formula & system & method & remark & principal ²⁹Si hyperfine value (smallest in size) [MHz] & principal ²⁹Si hyperfine value (middle in size) [MHz] & principal ²⁹Si hyperfine value (largest in size) [MHz] \\
\hline
4H-carborundum & Si-vacancy pair ($\mathrm{Si_{C}}$–$\mathrm{V_{C}}$), 4H polytype, charge -1, spin 1/2, on the quasi-cubic site of C and the quasi-cubic site of C, about C1 symmetry, nucleus: Si with 3 C at 1.90 to 1.97 Å, with the most spin & HSE06 & the isotropic part lacks core polarization & -358 & -364 & -451 \\
β-trisilicon tetranitride & C-P pair ($\mathrm{C_{Si}}$–$\mathrm{P_{Si}}$), charge 0, spin 1/2, about C1 symmetry, nucleus: Si with 4 N at 1.72 to 1.76 Å, 2.73 Å from the atom with the most spin & HSE06 & the isotropic part lacks core polarization & -45.7 & -46.2 & -53.6 \\
Si (elemental silicon) & Al-Zn pair ($\mathrm{Al_{Si}}$–$\mathrm{Zn_{Si}}$), charge 0, spin 1/2, about Cs symmetry, nucleus: Si with 4 Si at 2.36 to 2.37 Å, 3.82 Å from the atom with the most spin, mean of 2 alike & HSE06 & the cell is far too small for this state; the isotropic part lacks core polarization & -1.95 & -2.09 & -10.8 \\
sinoite (disilicon dinitride oxide) & C-vacancy pair ($\mathrm{C_{N}}$–$\mathrm{V_{N}}$), charge +3, spin 1/2, about C1 symmetry, nucleus: Si with 1 O at 1.56 Å, 1 N at 1.64 Å and 1 C at 1.75 Å, 1.75 Å from the atom with the most spin & HSE06 & the isotropic part lacks core polarization & 50.7 & 56.9 & 59.2 \\
low quartz (silicon(IV) oxide) & vacancy-H pair ($\mathrm{V_{Si}}$–$\mathrm{H_{i}}$), charge 0, spin 1/2, about C1 symmetry, nucleus: Si with 4 O at 1.60 to 1.62 Å, 3.6 Å from the atom with the most spin & HSE06 & the isotropic part lacks core polarization & 0.12 & 0.19 & -0.74 \\
zinc-blende SiGe & B interstitial defect, an ordered alloy, charge 0, spin 1/2, about Cs symmetry, nucleus: Si with 4 Ge at 2.40 to 2.46 Å, 5.85 Å from the atom with the most spin & HSE06 & this charge is never the stable one; the isotropic part lacks core polarization & -53.1 & -53.2 & -65.2 \\